Computed values

SiO2 (amorphous, 4.1 surface OH per nm²), adsorbed product of the step O-H* + O-Mg(C5H5)* → (O)2Mg* + CpH (earlier: MgCp2 binds at O-H and loses Cp as CpH), coverage 0.69 × 10¹⁴ cm⁻² / r2SCAN on r2SCAN+rVV10 geometries (remark: one small patch, and a learned potential made the glass; the surface is metastable, as it has a lower form; the product may have lower forms) / vacuum-level shift upon adsorption (vs. the adsorbate-free surface): -0.75 eV